TbPdAl [P-62m], (10-10) surface by DFT (r2SCAN) → surface energy σ 1.44 J/m2
Ag5Te3(110) surface [I4/mcm] by r2SCAN+rVV10 (remark: perhaps lowered by a distortion) → surface energy σ 0.36 J/m2
Zr3Rh(411) surface [I-42m] by DFT (r2SCAN) → surface energy σ 1.77 J/m2
orthorhombic ZnSiN2(010) surface by r2SCAN+rVV10 → surface energy σ 2.48 J/m2
Cu2ZnSiTe3S(111) surface [Cm] by r2SCAN+rVV10 → surface energy σ 0.55 J/m2
NdMn4Al8(111) surface [I4/mmm] by DFT (r2SCAN) → surface energy σ 1.49 J/m2
AlSiCN(100) surface [Pmn21] by DFT (r2SCAN) → surface energy σ 2.59 J/m2
Ca3Te2S(10-1) surface [C2/c] by r2SCAN+rVV10 → surface energy σ 0.48 J/m2